Within HSE06, In on Hf's site next to In on Hf's site in monoclinic HfO2 [P21/c] (charge -1, spin 1/2, about C1 symmetry, nucleus: O with 2 Hf at 2.01 to 2.13 Å and 1 In at 2.11 Å, 2.78 Å from the atom with the most spin) (remark: this charge is never the stable one) is found to have a principal component of A(¹⁷O) with the smallest absolute value of -2.08 MHz, an intermediate-magnitude principal value of the ¹⁷O hyperfine tensor of -2.34 MHz, a principal component of A(¹⁷O) with the largest absolute value of -24.6 MHz and a core correction A_1c to the ¹⁷O Fermi-contact hyperfine coupling of 6.06 MHz. Within HSE06, Os on Al's site in α-Al2O3 [R-3c] (charge +2, spin 3/2, about C3 symmetry, nucleus: O with 3 Al at 1.92 to 2.11 Å and 1 Os at 1.96 Å, 1.96 Å from the atom with the most spin, mean of 3 alike) is found to have a principal component of A(¹⁷O) with the smallest absolute value of -2.55 MHz, an intermediate-magnitude principal value of the ¹⁷O hyperfine tensor of 3.63 MHz, a principal component of A(¹⁷O) with the largest absolute value of -7.39 MHz and a core correction A_1c to the ¹⁷O Fermi-contact hyperfine coupling of 3.12 MHz. The Ga_Zr–C_O complex in m-ZrO₂ (charge +2, spin 1/2, on the O site with 3 Zr at a mean 2.09 Å, about C1 symmetry, nucleus: O with 1 C at 1.34 Å and 2 Zr at 2.18 to 2.22 Å, 1.34 Å from the atom with the most spin) was studied in HSE06, where its principal component of A(¹⁷O) with the smallest absolute value equals 6.41 MHz, its intermediate-magnitude principal value of the ¹⁷O hyperfine tensor equals 7.97 MHz, its principal component of A(¹⁷O) with the largest absolute value equals -35.4 MHz and its core correction A_1c to the ¹⁷O Fermi-contact hyperfine coupling equals 10.1 MHz.